Calculated properties

the 2-cation-layer free-standing (0001) slab of hexagonal wurtzite GaN (P63mc) ((2×2) surface cell of 35 Å², F⁻ added to the positive face and H⁺ to the negative face, 3 of each) was studied in r2SCAN+rVV10 (remark: not checked against measurements), where its mean bond distance from F to its 2 nearest-neighbor cations at the surface the polarization points toward equals 2.08 Å, its average Bader charge of F_2c on the P+ surface equals -0.77 e, its mean bond distance from N to its 4 nearest-neighbor cations at the surface the polarization points toward equals 1.96 Å and its average Bader charge of N_4c on the P+ surface equals -1.59 e.
a vacuum-separated Hf0.5Zr0.5O2 (010) slab containing 4 cation planes and constructed from the non-centrosymmetric orthorhombic structure (space group Pca2_1) (polar direction c, Hf/Zr/Hf/Zr plane sequence, each surface loses 2 O per 27 Å² cell and gains 2 F per O lost) was studied in r2SCAN+rVV10 (remark: not checked against measurements; it may have no barrier to the lower form; only metastable), where its mean d(M–F_2c) on the lower-E_vac face equals 2.13 Å, its ⟨q_Bader⟩ of F bound to 2 cations at the lower-E_vac surface equals -0.74 e, its mean d(M–O_4c) on the lower-E_vac face equals 2.20 Å and its ⟨q_Bader⟩ of O bound to 4 cations at the lower-E_vac surface equals -1.33 e.
Within r2SCAN+rVV10, a free-standing (001) film of 6 cation layers cut from polar orthorhombic (Pca21) HfO2 (polar axis c, with 2 × (O replaced by 2 F) on each face per 26 Å² cell, faces named by its polarization as cut) (remark: not checked against measurements; the film left that phase as it relaxed, and what it became depends on the search) is found to have a mean bond distance from F to its 2 nearest-neighbor cations at the surface the polarization points toward of 2.10 Å, an average Bader charge of F_2c on the P+ surface of -0.74 e, a mean bond distance from O to its 3 nearest-neighbor cations at the surface the polarization points toward of 2.06 Å and an average Bader charge of O_3c on the P+ surface of -1.28 e.
a vacuum-separated ZrO2 (001) slab containing 6 cation planes and constructed from the non-centrosymmetric orthorhombic structure (space group Pca2_1) (polar axis ∥ c, 1×2 cell (53 Å²), F⁻ added on the (+) face and O→F substitution on the (−) face, 1 each per cell) was studied in r2SCAN+rVV10 (remark: not checked against measurements), where its mean d(M–F_2c) at the P⁻ surface equals 2.18 Å, its average Bader charge of 2-fold cation-coordinated fluorine at the negatively polarized surface equals -0.78 e, its mean d(M–O_2c) at the P⁻ surface equals 1.97 Å, its average Bader charge of 2-fold cation-coordinated oxygen at the negatively polarized surface equals -1.23 e, its mean d(M–O_3c) at the P⁻ surface equals 2.14 Å and its average Bader charge of 3-fold cation-coordinated oxygen at the negatively polarized surface equals -1.35 e.
a free-standing (01-11) film of 6 cation layers cut from hexagonal (P-3m1) La2O3 (Miller indices referred to a 3.9 × 3.9 × 6.1 Å cell, 2×1 surface cell, 5 HF adsorbed per 55 Å² cell on each surface) was studied in r2SCAN+rVV10 (remark: not checked against measurements), where its mean cation–F bond length for 2-coordinate F at the surface equals 2.38 Å, its avg. Bader charge of surface F (CN = 2) equals -0.80 e, its mean cation–F bond length for 5-coordinate F at the surface equals 2.73 Å, its avg. Bader charge of surface F (CN = 5) equals -0.84 e, its mean cation–O bond length for 4-coordinate O at the surface equals 2.46 Å and its avg. Bader charge of surface O (CN = 4) equals -1.36 e.
Within r2SCAN+rVV10, a free-standing α-Al2O3(10-10) thin film (corundum, R-3c, 12 cation layers) (indices w.r.t. 4.8×4.8×13.0 Å cell, O swapped for 2 F on both sides, 2× per side per 62 Å²) (remark: not checked against measurements) is found to have a mean d(M–F_2c) on the lower-E_vac face of 1.85 Å, a ⟨q_Bader⟩ of F bound to 2 cations at the lower-E_vac surface of -0.88 e, a mean d(M–O_2c) on the lower-E_vac face of 1.74 Å, a ⟨q_Bader⟩ of O bound to 2 cations at the lower-E_vac surface of -1.62 e, a mean d(M–O_3c) on the lower-E_vac face of 1.83 Å and a ⟨q_Bader⟩ of O bound to 3 cations at the lower-E_vac surface of -1.64 e.
an unsupported (110) nanosheet of 10 cation layers taken from cubic rock-salt MgO (Fm-3m) (2×2 cell, with 1 × (O replaced by 2 F) on each face per 50 Å² cell) was studied in r2SCAN+rVV10 (remark: not checked against measurements), where its mean cation–F bond length for 2-coordinate F at the surface equals 1.89 Å, its avg. Bader charge of surface F (CN = 2) equals -0.87 e, its mean cation–F bond length for 3-coordinate F at the surface equals 2.03 Å, its avg. Bader charge of surface F (CN = 3) equals -0.90 e, its mean cation–O bond length for 4-coordinate O at the surface equals 2.02 Å and its avg. Bader charge of surface O (CN = 4) equals -1.63 e.